- gaseous N,N'-dimethyl-2,4-pentanediimine (enamine) (Hnacnac), C atom (bonded to N and 2 C; C-N 1.30 Å, C-C 1.43 to 1.51 Å), isolated molecular species: r²SCAN on r²SCAN+rVV10 geometries ground-state QTAIM charge of C 0.69 e, C Bader charge (core-hole state, incl. hole charge) -0.63 e
- (101) face of alpha-cristobalite SiO2 carrying 4.9 hydroxyls per square nanometre as single silanols, C atom (in C2H6O2Si; bonded to 3 H and O; one of 2 alike) of the adsorbed product of the step O-Si(nPr)(OMe)2* + H → O-Si(OMe)2* + C3H8 (earlier: Si(nPr)(OMe)3 binds at O-H and loses OMe as MeOH), surface coverage 0.61 nm⁻²: r²SCAN on r²SCAN+rVV10 geometries (remark: the product may have lower forms) ground-state QTAIM charge of C 0.47 e, C Bader charge (core-hole state, incl. hole charge) -0.57 e, ΔN_Bader of the adsorbate (core-hole state minus ground state, overestimates charge transfer) 0.09, spread of the C 1s initial-state shifts across like atoms (highest minus lowest) 0.10 eV
- bare α-Al2O3(0001), C atom (in C2H5; bonded to 2 H and C, and to Al of the surface) of reacted GaEt3 (split into C4H10Ga (on Al and O) and C2H5 (on Al)), coverage 0.73 per nm²: r²SCAN on r²SCAN+rVV10 geometries (remark: other products may be lower) ground-state QTAIM charge of C -0.56 e, C Bader charge (core-hole state, incl. hole charge) -1.27 e, ΔN_Bader of the adsorbate (core-hole state minus ground state, overestimates charge transfer) 0.17
- clean (10-10)-oriented AlN surface, C atom (in C4H12NSi; bonded to 3 H and N; one of 2 alike) of reacted SiMe2(NMe2)2 (split into C4H12NSi (on Al and N) and C2H6N (on Al)), surface coverage 1.08 nm⁻²: r²SCAN on r²SCAN+rVV10 geometries (remark: other products may be lower) ground-state QTAIM charge of C 0.29 e, C Bader charge (core-hole state, incl. hole charge) -0.81 e, ΔN_Bader of the adsorbate (core-hole state minus ground state, overestimates charge transfer) 0.16, spread of the C 1s initial-state shifts across like atoms (highest minus lowest) 0.25 eV
- 2×1-reconstructed Si(100) slab with both atoms of every dimer singly F-terminated, C atom (in C5H5N; bonded to H, N and C, and to Si of the surface) of reacted pyridine (inserted into a surface Si-Si bond), surface coverage 0.85 nm⁻²: r²SCAN on r²SCAN+rVV10 geometries (remark: other products may be lower) ground-state QTAIM charge of C -0.23 e, C Bader charge (core-hole state, incl. hole charge) -1.02 e, ΔN_Bader of the adsorbate (core-hole state minus ground state, overestimates charge transfer) 0.41
- 4H-SiC, nearest-neighbor v_C–F_C pair, 4H polytype, charge -1, on the C site with 4 Si at 1.89 Å, atom: C with 4 Si at 1.85 to 2.20 Å, 2.8 Å from the defect: r2SCAN C Bader charge q (ground state) -2.56 e, Bader charge difference Δq of C (defective minus pristine crystal) 0.17 e
- (2×2)-O_hcp/Ru(0001) at θ_O = 0.25, C atom (bonded to 2 H, N and C; C-N 1.41 Å, C-C 1.51 Å) of intact adsorbed NEt3, surface coverage 0.99 nm⁻²: r²SCAN on r²SCAN+rVV10 geometries ground-state QTAIM charge of C 0.44 e, C Bader charge (core-hole state, incl. hole charge) -0.71 e, ΔN_Bader of the adsorbate (core-hole state minus ground state, overestimates charge transfer) 0.51
- gaseous bis(acetylacetonato)zinc (Zn(acac)2), C atom (bonded to H and 2 C; one of 2 alike), isolated molecular species: r²SCAN on r²SCAN+rVV10 geometries ground-state QTAIM charge of C -0.06 e, C Bader charge (core-hole state, incl. hole charge) -1.28 e
- bare CoSi2(111), ending in a Si-Co-Si trilayer, C atom (in C2H6N; bonded to 3 H and N; one of 2 alike) of reacted Ta(NMe2)5 (split into C8H24N4Ta (on Co and Si) and C2H6N (on Si)), coverage 0.91 per nm²: r²SCAN on r²SCAN+rVV10 geometries (remark: other products may be lower) ground-state QTAIM charge of C 0.35 e, C Bader charge (core-hole state, incl. hole charge) -0.77 e, ΔN_Bader of the adsorbate (core-hole state minus ground state, overestimates charge transfer) 0.51, spread of the C 1s initial-state shifts across like atoms (highest minus lowest) 0.08 eV
- bare β-Si3N4(0001), C atom (bonded to 3 H and Si; one of 3 alike) of intact adsorbed SiMe3Cl, coverage 0.67 per nm²: r²SCAN on r²SCAN+rVV10 geometries (remark: the surface is metastable, as it has a lower form; at best metastable, as a reacted form is lower) ground-state QTAIM charge of C -0.73 e, C Bader charge (core-hole state, incl. hole charge) -1.38 e, ΔN_Bader of the adsorbate (core-hole state minus ground state, overestimates charge transfer) 0.12, spread of the C 1s initial-state shifts across like atoms (highest minus lowest) 0.15 eV
- bare Mo(110), C atom (bonded to 3 H and N; one of 3 alike) of intact adsorbed NMe3, coverage 0.89 per nm²: r²SCAN on r²SCAN+rVV10 geometries ground-state QTAIM charge of C 0.28 e, C Bader charge (core-hole state, incl. hole charge) -0.81 e, ΔN_Bader of the adsorbate (core-hole state minus ground state, overestimates charge transfer) 0.40, spread of the C 1s initial-state shifts across like atoms (highest minus lowest) 0.09 eV
- clean Co(0001) surface, C atom (in C2H6Si; bonded to 3 H and Si; one of 2 alike) of reacted SiMe3Cl (split into C2H6Si (on Co), CH3 (on Co) and Cl (on Co)), surface coverage 1.19 nm⁻²: r²SCAN on r²SCAN+rVV10 geometries (remark: other products may be lower) ground-state QTAIM charge of C -0.74 e, C Bader charge (core-hole state, incl. hole charge) -1.36 e, ΔN_Bader of the adsorbate (core-hole state minus ground state, overestimates charge transfer) 0.83, spread of the C 1s initial-state shifts across like atoms (highest minus lowest) 0.17 eV
- amorphous HfO2 with 6.7 OH per nm², C atom (bonded to 3 H and C) of intact adsorbed butanal, coverage 0.84 per nm²: r²SCAN on r²SCAN+rVV10 geometries (remark: one small patch, and a learned potential made the glass; a bond of the surface opens) ground-state QTAIM charge of C -0.01 e, C Bader charge (core-hole state, incl. hole charge) -1.11 e, ΔN_Bader of the adsorbate (core-hole state minus ground state, overestimates charge transfer) 0.10
- Ir(111), with a quarter layer of O in fcc hollows (2×2), C atom (bonded to H and 2 C; one of 4 alike) of intact adsorbed benzotriazole, coverage 0.98 per nm²: r²SCAN on r²SCAN+rVV10 geometries (remark: a charge-transfer final state, so the main line may lie higher) C Bader charge (core-hole state, incl. hole charge) -1.26 e, ΔN_Bader of the adsorbate (core-hole state minus ground state, overestimates charge transfer) 0.80
- bare a-InGaZnO4, C atom (in C6H15InN; bonded to 3 H and In) of reacted (3-dimethylaminopropyl)dimethylindium (split into C6H15InN (on O) and CH3 (on In)), surface coverage 0.86 nm⁻²: r²SCAN on r²SCAN+rVV10 geometries (remark: one small patch, and a learned potential made the glass; other products may be lower) ground-state QTAIM charge of C -0.39 e, C Bader charge (core-hole state, incl. hole charge) -1.20 e, ΔN_Bader of the adsorbate (core-hole state minus ground state, overestimates charge transfer) 0.10
- OH-terminated m-ZrO2(-111) (4.5 bridging OH nm⁻²), C atom (in C9H24HfN3; bonded to 3 H and C; one of 3 alike) of the adsorbed product of the step O-H* + Hf(NEtMe)4 → O-Hf(NEtMe)3* + HNEtMe, surface coverage 0.75 nm⁻²: r²SCAN on r²SCAN+rVV10 geometries (remark: the product may have lower forms) ground-state QTAIM charge of C -0.05 e, C Bader charge (core-hole state, incl. hole charge) -1.09 e, ΔN_Bader of the adsorbate (core-hole state minus ground state, overestimates charge transfer) 0.14, spread of the C 1s initial-state shifts across like atoms (highest minus lowest) 0.30 eV
- gaseous 3-hexyne, C atom (bonded to 3 H and C; one of 2 alike), isolated molecular species: r²SCAN on r²SCAN+rVV10 geometries ground-state QTAIM charge of C 0.03 e, C Bader charge (core-hole state, incl. hole charge) -1.06 e
- clean (100)-oriented TiN surface, C atom (bonded to H, C and N; 3.0 Å above the adsorbate-free surface's top heavy atom) of intact adsorbed imidazole, surface coverage 0.86 nm⁻²: r²SCAN on r²SCAN+rVV10 geometries (remark: the hole is probably overscreened in this small cell) C Bader charge (core-hole state, incl. hole charge) -0.82 e, ΔN_Bader of the adsorbate (core-hole state minus ground state, overestimates charge transfer) 0.83
- gaseous 1,2,4-triazole, C atom (bonded to H and 2 N; C-N 1.32 to 1.36 Å), isolated molecular species: r²SCAN on r²SCAN+rVV10 geometries ground-state QTAIM charge of C 1.04 e, C Bader charge (core-hole state, incl. hole charge) -0.21 e